First-principles data

The recoil ejection of AlO from the surface of initially bare Al(111), then modified (added O: 21.8 per nm²) (kick along the outward normal to the group AlO as a whole with ligands that it shared with its neighbours, which has 4 Al-Al, 3 Al-O and 2 O-Al bonds to the surface and whose Al lies 0.66 Å below the highest atom, 0.83 nm² cell at 0 K, one trajectory after a recoil of 15.28 eV) was studied in r2SCAN molecular dynamics, where its magnetization integrated over the atomic spheres of the AlO at 66.61 fs equals 0.36 μB, its magnetization integrated over the atomic spheres of the AlO at 83.74 fs equals 0.44 μB and its magnetization integrated over the atomic spheres of the AlO at 102.73 fs equals 0.46 μB.